Simulation summary

the aqueous cleavage of the In-O bond of In(OH)2(H2O)-OZn(OH)(H2O)2 (a cluster model of an oxide of In, Ga, Zn or Sn, such as IGZO or ITO) by oxalic acid (3 further explicit waters, etchant at 1 mol/L, an alternative to the lowest path found, a path on which the metal first binds the new group) was studied in r2SCAN-D4/SMD//B3LYP-D4 (remark: this method missed its lab check; the metal has fewer neighbors than in many solids, so may react far more easily than its film; the metal may hold too few waters; ωB97M-V's barriers on metals are below measured ones; forms with a further bridge, which can be much lower, were left out), where its maximum Gibbs energy rise from the reactants or any minimum to a later transition state at 25 °C equals 44.8 kJ/mol.